DFT results

compound  space group  theory  λ_dip (reflectance) [nm]  reflectivity at the dip [%]
Ca3Cu2In4  C2/m  DFT-r2SCAN  410  44
La5SbS4  Immm  r²SCAN+rVV10  560  18
ThB₆ (thorium boride)  Pm3̄m  DFT-r2SCAN  520  23
ScPSe3  R-3  r²SCAN+rVV10  730  10
intermetallic Zr₂MoIn  P4/mmm  DFT-r2SCAN  660  50
intermetallic La₅Ir₂Zn₅  C2/m  DFT-r2SCAN  500  44
intermetallic Ca₂La₂Co  P4/mmm  DFT-r2SCAN  390  51
intermetallic CuAg₂Zn₃  Cmmm  DFT-r2SCAN  490  51